DFT results

PBE+U gives K6PbNiO5 (P-1) a magnetic moment of 0.15 μB/atom.
DFT-LDA gives Mo1 Se1 Te3 V1 (P3m1) a magnetic moment of 0.11 μB/atom.
GGA-PBEsol predicts that YFeBC (P4mm) has a magnetic moment of 0.37 μB/atom.
GGA-PBEsol predicts that Cr1 F5 In1 (Immm) has a magnetic moment of 0.57 μB/atom.
GGA-PBE gives Os3 Si1 (Fm-3m) (using the Mo3Si cell parameters) (remark: doubtful) a magnetic moment of 0.04 μB/atom.
GGA-PBEsol predicts that MnSeO4 (Cmcm) (spins alternating (001) planes) has a magnetic moment of 0.00 μB/atom.
AM05 gives a sheet of VSeTe a magnetic moment of 0.33 μB/atom.
GGA-PBEsol predicts that Fe1 Mn1 Ni2 (Pmm2) has a magnetic moment of 1.21 μB/atom.
r²SCAN gives Cl6 Mo1 Rb2 (Fm-3m) a magnetic moment of 0.22 μB/atom.
TPSS predicts that Co1 Cs2 Cu1 F6 (Fm-3m) has a magnetic moment of 0.37 μB/atom.
BLYP predicts that Nb1 O4 V1 (Pmma) has a magnetic moment of 0.27 μB/atom.
GGA-PBEsol gives Co5 Cu2 Ni1 (P4/mmm) a magnetic moment of 1.07 μB/atom.
GGA-PBEsol predicts that Cr2 Mn1 O4 (I41md) (+3% isotropic strain within the (100) plane) has a magnetic moment of 0.00 μB/atom. In experiments on unstrained Cr2 Mn1 O4 (spinel, Fd-3m), the saturation moment per atom is 0.171 μB (net moment below Curie temperature, conical spiral structure).
GGA-PBE predicts that Bi1 Co3 O8 (R-3m) has a magnetic moment of 0.17 μB/atom.
GGA-PBEsol gives O6 Ru1 Ti1 V2 (R3) (-0.5% isotropic strain within the (0001) plane) a magnetic moment of 0.40 μB/atom.
revPBE predicts that Cr1 Ir3 (Pm-3m) has a magnetic moment of 0.30 μB/atom.